Simulation summary

crystal; case; method; remark; result
amorphous In-Ga-Zn oxide (In:Ga:Zn = 3:1:2); "O atom (bonded to 2 In and 1 Ga; 3.11 Å from the defect) at interstitial H (charge -1; as a hydroxyl; nearest metals In at 2.3 Å, In at 2.4 Å, In at 2.4 Å, In at 2.8 Å and In at 2.9 Å)"; LAK on r²SCAN geometries; "such values missed their lab check; a learned potential made the glass; it may ionize in a larger cell; metals trap two of the electrons, and in HSE06 such forms are almost never as stable as charge +1"; C_Q (e²qQ/h) of ¹⁷O 5.09 MHz
amorphous mixed oxide of indium, gallium and zinc in the atomic proportions 4:2:3; O atom (bonded to 3 In and 1 Zn at 2.03 to 2.31 Å), defect-free, melt-quenched sample 1; HSE06 on r²SCAN geometries; "such values missed their lab check; a learned potential made the glass"; C_Q (e²qQ/h) of ¹⁷O 2.86 MHz
amorphous In-Zn oxide (In:Zn = 1:2); O atom (bonded to 1 In and 3 Zn at 1.97 to 2.20 Å), defect-free, quenched sample 1; LAK on r²SCAN geometries; "such values missed their lab check; a learned potential made the glass"; C_Q (e²qQ/h) of ¹⁷O -1.84 MHz
InGaZnO4 in the amorphous phase; O atom (bonded to 2 In and 2 Zn at 1.98 to 2.23 Å), defect-free, melt-quenched sample 6; r2SCAN meta-GGA; "such values missed their lab check; a learned potential made the glass"; "C_Q (e²qQ/h) of ¹⁷O -1.83 MHz; quadrupole asymmetry parameter η 0.86"
amorphous gallium zinc oxide with an atomic Ga:Zn ratio of 1:5; O atom (bonded to 1 Ga and 2 Zn at 1.83 to 2.00 Å), defect-free, melt-quenched sample 2; HSE06 on r²SCAN geometries; "such values missed their lab check; a learned potential made the glass"; C_Q (e²qQ/h) of ¹⁷O 5.08 MHz
amorphous indium gallium oxide with an atomic In:Ga ratio of 1:1; "O atom (bonded to 3 In and 1 Ga; 2.86 Å from the defect) at an O vacancy (charge 0; the missing O was bonded to 1 In and 2 Ga; nearest metals Ga at 1.4 Å, Ga at 1.6 Å, In at 2.6 Å, In at 3.8 Å and In at 3.9 Å)"; LAK on r²SCAN geometries; "such values missed their lab check; a learned potential made the glass"; C_Q (e²qQ/h) of ¹⁷O -2.94 MHz
amorphous In-Ga-Zn oxide (In:Ga:Zn = 4:1:1); "O atom (bonded to 3 In and 1 Ga; 2.87 Å from the defect) at an O vacancy holding one H (charge -1; as H on metal; the missing O was bonded to 3 In and 1 Ga; nearest metals In at 1.6 Å, In at 1.7 Å, In at 2.5 Å, In at 3.3 Å and In at 3.4 Å)"; r2SCAN meta-GGA; "such values missed their lab check; a learned potential made the glass; it may ionize in a larger cell; metals trap two of the electrons, and in HSE06 such forms are almost never as stable as charge +1"; "C_Q (e²qQ/h) of ¹⁷O -1.92 MHz; quadrupole asymmetry parameter η 0.73"
amorphous In-Ga-Zn oxide (In:Ga:Zn = 5:1:6); O atom (bonded to 1 In and 3 Zn at 1.93 to 2.43 Å), defect-free, quenched sample 2; r2SCAN meta-GGA; "such values missed their lab check; a learned potential made the glass"; "C_Q (e²qQ/h) of ¹⁷O -2.46 MHz; quadrupole asymmetry parameter η 0.80"
amorphous mixed oxide of indium, gallium and zinc in the atomic proportions 2:3:1; "O atom (bonded to 2 In, 1 Ga and 1 Zn; 2.75 Å from the defect) at interstitial H (charge -1; as H on metal; nearest metals Ga at 1.6 Å, In at 2.2 Å, Ga at 3.0 Å, Zn at 3.0 Å and Ga at 3.3 Å)"; HSE06 on r²SCAN geometries; "such values missed their lab check; a learned potential made the glass; usually not the lowest form at this charge; includes a lasting rearrangement of the glass; the sign means little, as η is near 1"; C_Q (e²qQ/h) of ¹⁷O -2.59 MHz
amorphous gallium zinc oxide with an atomic Ga:Zn ratio of 5:1; "O atom (neighbours Ga at 1.86 Å (which has 4 O), Ga at 1.90 Å (5 O), Ga at 1.90 Å (5 O); 2.41 Å from the defect) at interstitial H (charge -1; as H on metal; nearest metals Ga at 1.5 Å, Ga at 1.8 Å, Ga at 3.0 Å, Ga at 3.1 Å and Ga at 3.2 Å)"; LAK on r²SCAN geometries; "such values missed their lab check; a learned potential made the glass; usually not the lowest form at this charge"; "C_Q (e²qQ/h) of ¹⁷O 4.46 MHz; quadrupole asymmetry parameter η 0.16"
amorphous indium zinc oxide with an atomic In:Zn ratio of 1:3; O atom (bonded to 4 Zn at 1.92 to 2.04 Å), defect-free, melt-quenched sample 1; r²SCAN with semicore states; "such values missed their lab check; a learned potential made the glass"; C_Q (e²qQ/h) of ¹⁷O -1.44 MHz
amorphous In-Ga-Zn oxide (In:Ga:Zn = 3:1:1); "O atom (bonded to 2 In, 1 Ga and 1 Zn; 2.90 Å from the defect) at an O vacancy (charge +2; the missing O was bonded to 2 In, 1 Ga and 1 Zn; nearest metals Zn at 2.1 Å, In at 2.4 Å, Ga at 2.5 Å, In at 2.7 Å and Zn at 3.3 Å)"; HSE06 on r²SCAN geometries; "such values missed their lab check; a learned potential made the glass; includes a lasting rearrangement of the glass"; C_Q (e²qQ/h) of ¹⁷O 3.42 MHz